Simulation summary

Cs₂PdTeS (Imm2) by r²SCAN+rVV10 shifted to the HSE06 gap → refractive index in the long-wavelength limit 2.43, electronic part of the relative permittivity (ε_el) 5.90, n(589 nm) 2.78, birefringence in the long-wavelength limit 0.673, birefringence at a wavelength of 589 nm 1.162, direct optical absorption onset E_onset at 1 μm⁻¹ 2.52 eV
Sr₂CaBi₂ (P-3m1) by r²SCAN+rVV10 shifted to the HSE06 gap → refractive index in the long-wavelength limit 3.23, electronic part of the relative permittivity (ε_el) 10.4, n(589 nm) 3.85, birefringence in the long-wavelength limit 0.019, birefringence at a wavelength of 589 nm 0.064, direct optical absorption onset E_onset at 1 μm⁻¹ 1.19 eV
VSbO₂Cl (P2₁/m) by r²SCAN+U shifted to the HSE06 gap → refractive index in the long-wavelength limit 2.22, electronic part of the relative permittivity (ε_el) 4.93, n(589 nm) 2.33, birefringence in the long-wavelength limit 0.119, birefringence at a wavelength of 589 nm 0.141, direct optical absorption onset E_onset at 1 μm⁻¹ 2.50 eV
Li₂LaPrO₂Te₂ (P4mm) by r²SCAN shifted to the HSE06 gap → refractive index in the long-wavelength limit 2.40, electronic part of the relative permittivity (ε_el) 5.74, n(589 nm) 2.54, birefringence in the long-wavelength limit 0.076, birefringence at a wavelength of 589 nm 0.095, ν_d 13
Li₆UO₆ (R-3m) by r²SCAN shifted to the HSE06 gap+SOC → refractive index in the long-wavelength limit 1.76, electronic part of the relative permittivity (ε_el) 3.09, n(589 nm) 1.79, birefringence in the long-wavelength limit 0.070, birefringence at a wavelength of 589 nm 0.075, ν_d 32
K2CaThS4 (P2/m) by r²SCAN+rVV10 shifted to the HSE06 gap → refractive index in the long-wavelength limit 2.11, electronic part of the relative permittivity (ε_el) 4.44, n(589 nm) 2.20, birefringence in the long-wavelength limit 0.102, birefringence at a wavelength of 589 nm 0.124, ν_d 16
PtS₂ (R-3m) by r²SCAN+rVV10 shifted to the HSE06 gap → refractive index in the long-wavelength limit 3.10, electronic part of the relative permittivity (ε_el) 9.60, n(589 nm) 3.70, birefringence in the long-wavelength limit 0.673, birefringence at a wavelength of 589 nm 0.904, direct optical absorption onset E_onset at 1 μm⁻¹ 2.31 eV
Cs₂CaCd₂Se₄ (C2/m) by r²SCAN+rVV10 shifted to the HSE06 gap → refractive index in the long-wavelength limit 2.22, electronic part of the relative permittivity (ε_el) 4.94, n(589 nm) 2.36, birefringence in the long-wavelength limit 0.070, birefringence at a wavelength of 589 nm 0.086, direct optical absorption onset E_onset at 1 μm⁻¹ 2.65 eV
SrAs (P-6m2) by r²SCAN+rVV10 shifted to the HSE06 gap → refractive index in the long-wavelength limit 2.87, electronic part of the relative permittivity (ε_el) 8.22, n(589 nm) 3.93, birefringence in the long-wavelength limit 1.026, birefringence at a wavelength of 589 nm 2.932, direct optical absorption onset E_onset at 1 μm⁻¹ 2.00 eV
Sr7Sn(BO3)6 (R-3) by r²SCAN shifted to the HSE06 gap → refractive index in the long-wavelength limit 1.70, electronic part of the relative permittivity (ε_el) 2.88, n(589 nm) 1.71, birefringence in the long-wavelength limit 0.002, birefringence at a wavelength of 589 nm 0.002, ν_d 62
GdFeO₄ (I4₁/amd) by r²SCAN+U shifted to the HSE06 gap → refractive index in the long-wavelength limit 2.52, electronic part of the relative permittivity (ε_el) 6.35, n(589 nm) 3.63, birefringence in the long-wavelength limit 0.406, birefringence at a wavelength of 589 nm 0.560, direct optical absorption onset E_onset at 1 μm⁻¹ 1.99 eV
CrTiTaO6 (P-31c) by r²SCAN+U shifted to the HSE06 gap → refractive index in the long-wavelength limit 2.31, electronic part of the relative permittivity (ε_el) 5.35, n(589 nm) 2.40, birefringence in the long-wavelength limit 0.159, birefringence at a wavelength of 589 nm 0.174, ν_d 19